Computed values

| Compound | Symmetry | Functional | Result |
|---|---|---|---|
| K₂LaPaSe₄ | No. 10 | r²SCAN+rVV10 | spontaneous magnetization 0.094 T; spin polarisation at the Fermi level 79 % |
| Sc4MgAu5 | P4/mmm | r2SCAN | ρλ along the worst axis 14.2 ×10⁻¹⁶ Ω m² |